a dielectric-dependent hybrid+SOC gives the junction between BaTiO3 and YInO3, pseudomorphic on PrScO3(001) (remark: this method failed a lab check: barrier for electrons) a barrier height for electrons going from BaTiO3 to YInO3 of 1.329 eV.
r2SCAN+rVV10 with dielectric-dependent hybrid r2SCAN band edges gives a film of CdSnP2(100) on CdGeAs2(100), coincidence cell 3 (remark: not checked against measurements) a barrier height for holes going from CdSnP2 to CdGeAs2 of -0.44 eV and a barrier height for electrons going from CdGeAs2 to CdSnP2 of 0.40 eV.
r²SCAN gives crystalline NbTaC2 on amorphous HfSiO4 with 2 O/nm² between them (remark: a learned potential made the glass; this method failed its lab check) an effective work function of 5.161 eV.
r2SCAN+rVV10 predicts that a two-layer MnBi2Te4 slab has a k_n of 30.5 GPa/nm, a shear-mode force constant per unit area of 14.8 GPa/nm and an interlayer gap between outermost atomic planes of 3.071 angstrom.
r2SCAN+rVV10 gives monolayer GeSe on VS2 an energy per unit area to separate the interface into unrelaxed slabs of 0.364 J m-2, a sheet-to-surface distance of 3.21 angstrom, a WF of the contact of 5.660 eV and a change in vacuum level upon adsorption of the 2D material of -0.583 eV.
r2SCAN+rVV10 predicts that C2/m In2Si2O7(010) on P-4m2 HgCdTe2(100) [zincblende (110)] has a work of separation per unit area of 1.10 J m-2, a d_min (film–substrate) of 2.21 angstrom and an interface dipole Δ of -0.20 eV.
r2SCAN with hybrid band edges predicts that amorphous Sc0.9Zn0.1O1.45/GaN (remark: a learned potential made the glass; this method failed a lab check: barrier for electrons) has a conduction band offset (CBO, Sc0.9Zn0.1O1.45 minus GaN) of 1.75 eV.
r2SCAN with HSE06's opening gives a-SiO2/largely crystalline HfO2 with a dipole layer of mixed oxide, 50% B plus 50% Ce (remark: a learned potential made the glass) a calculated VBM-to-CBM gap of the slab of 2.585 eV.
r2SCAN+rVV10 gives ZnGeN2(010)/Ca2Ta2O7(100) a d_min (film–substrate) of 1.81 angstrom and an interface dipole Δ of 0.09 eV.
r2SCAN+rVV10 gives Ia-3 Lu2O3(110) on Im-3m Fe(110) (remark: this method missed its lab check) an out-of-plane electronic dielectric constant of the film of 3.93.
r2SCAN with HSE06 band edges predicts that the CoSi–amorphous HfO2 interface (remark: a learned potential made the glass; doubtful) has a φ_Bp of 3.819 eV.
r2SCAN with HSE06 band edges predicts that a film of MgCu2 on 6H-SiC(0001) (remark: this method failed its lab check) has a φ_Bn of 1.40 eV and a φ_Bp of 1.51 eV.